First-principles data

When Ca1 Ni5 Si2 (Immm, no. 71) is calculated with linear response in r2SCAN, the electron-phonon coupling constant is 0.28.
We ran linear response in r2SCAN on N5 Sc1 Ti4 (C2/m, no. 12) (spin-orbit: if heavy) and found that its electron-phonon coupling constant is 0.61.
When Cu5Si (pentacopper silicide) (P-62m, no. 189) is calculated with linear response in r2SCAN, the electron-phonon coupling constant is 0.33.
When Y3InN2 (P63/mmc) is calculated with linear response in r2SCAN, the electron-phonon coupling constant is 0.57.